Calculated properties

## In-site-doped In₂O₃ (Ia-3) with [Bi]/([Bi] + [In]) = 3.12% (9.5×10²⁰ cm⁻³), periodically repeated neutral dopants, site with 6 O neighbors and point symmetry -3, r2SCAN lattice constants of the pristine host, no SOC
HSE06 on r2SCAN geometries results
remark: not checked against measurements; another form is close in energy, and other methods may prefer it
shift of the valence band edge on doping (aligned at the host's cores): -0.028 eV
spectral weight kept by the valence band edge: 98 %
share of the valence band edge on Bi: 0.2 %

## trigonal YOF, substitutional Se on the O site
G₀W₀@r2SCAN + r2SCAN relaxation energies results
remark: the carriers may be the host's own; a charge may not be stable; the host's gap may be too narrow; the carriers probably lie mostly on the host's atoms; not converged with the cell's size; not checked against measurements
transition level above valence band (0/-1): 6.75 eV